DFT results

We ran HSE06 on tetragonal CuNa2PS4 [I-42m, tetragonal] and found that its calculated band gap is 2.48 eV. We ran HSE06 on orthorhombic In3S4 [Cmmm, orthorhombic] (-1% uniaxial strain along [010]) and found that its calculated band gap is 0.00 eV. We ran PBEsol on tetragonal CaBa4O5 [I4/m, tetragonal] (on the lattice of Sr4CaO5) and found that its calculated band gap is 1.92 eV. We ran HSE06 on tetragonal Ru2MoNb3 [P4/mmm, tetragonal] (+1.5% uniaxial strain along [001]) and found that its calculated band gap is 0.00 eV.